First-principles data

| Formula | Space group | System | expt. | Theory | Remark | Calculated band gap [eV] |
|---|---|---|---|---|---|---|
| hexagonal ScGaO3 | P63/mmc | - | - | PBEsol | - | 2.83 |
| rhombohedral Ga5AlN6 | R3 | - | - | HSEsol | - | 3.32 |
| trigonal WMoSTe3 | P3m1 | - | - | HSE06@PBE | - | 0.85 |
| rhombohedral AuMnC2O6 | R-3 | - | - | LDA | - | 0.00 |
| cubic KNaZn2F6 | Fm-3m | +1.5% strain applied along the [001] axis | - | HSE06@PBE | - | 5.82 |
| trigonal In2AlAs3 | P3m1 | - | - | GW (G0W0 from PBE) | - | 0.82 |
| SnGeSi2O8 | Pmmm | - | - | PBE+D3 | - | 2.34 |
| tetragonal ordered MgS0.5Se0.5 | P4/mmm | -1.5% strain applied along the [110] axis | - | HSE06@PBE | - | 3.10 |
| trigonal ordered MoSe0.5Te1.5 | P3m1 | - | - | GW (G0W0 from PBE) | doubtful | 0.94 |
| trigonal PbSi3C4 | P3m1 | -0.75% strain applied along the [11-20] axis | - | PBE | - | 0.18 |
| Zn4SnGeSi2N8 | P1 | -1% biaxial strain in the (001) plane | - | HSE06@PBE | - | 3.37 |
| trigonal Al4TeSe2S | P3m1 | shear strain of +2.25% between the [1-100] and [0001] directions | - | GW (G0W0 from PBE) | - | 1.43 |
| rhombohedral CaPbS2 | R-3m | - | - | HSE06 | - | 2.40 |
| orthorhombic PAsO4 | Pnma | - | - | HSE06@PBE | - | 6.40 |
| monoclinic MoCrSi2 | P21 | (100) biaxial strain, ε = -1.6% | - | TPSS | - | 0.00 |
| cubic YScAuGa | F-43m | - | - | WC | - | 0.00 |
| Cd7Sn | P4/mmm | +1.5% shear strain between [001] and [100] | - | r²SCAN | - | 0.00 |
| 4H-silicon carbide | - | (0001) biaxial strain, ε = -1% | unstrained SiC (4H, P63mc): band gap 3.23 eV (indirect) | GW (G0W0 from PBE) | - | 2.99 |
| Li4TiS3O | Cmc21 | - | - | RPBE | - | 1.81 |
| monoclinic Ta3Ge2Si4 | C2 | - | - | r²SCAN | - | 0.00 |
| orthorhombic MgZnGeO4 | Imma | +2% strain applied along the [100] axis | - | HSE06@PBE | - | 3.68 |
| rhombohedral ZnGeTi2O6 | R3 | - | - | r²SCAN | - | 1.62 |
| cubic Ge3As4 | Fd-3m | - | - | HSE06 | - | 0.00 |
| In5P4As | R3m | - | - | HSE06 | - | 1.05 |
| orthorhombic lanthanum dititanate | Cmc21 | -3.6% strain applied along the [010] axis | unstrained La2Ti2O7 (monoclinic perovskite, P21): band gap 3.8 eV | PBE+rVV10L | - | 2.83 |
| tetragonal titania | P42/nmc | P = 8 GPa | TiO2 (phase not stated) at ambient pressure: band gap 3.0 eV (bulk) | GW (G0W0 from PBEsol) | - | 3.82 |
| tetragonal ZrWN2 | P4/mmm | - | - | rSCAN | - | 0.00 |
| cubic rubidium lead tribromide | - | - | - | BLYP | - | 1.75 |
| tetragonal RuRhNi | I4mm | - | - | LAK | - | 0.00 |
| coesite (SiO2) | C2/c | - | SiO2 (phase not stated): band gap 8.6 eV | HSE06@PBE | - | 7.58 |
| orthorhombic barium bromide | Pnma | same cell size and shape as BaI2 | - | PBE | - | 4.00 |
| graphite (C) | P63/mmc | +0.5% biaxial strain in the (0001) plane | unstrained C (graphite, P63/mmc): band gap 0.0 eV (0 K) | HSE06 | - | 0.00 |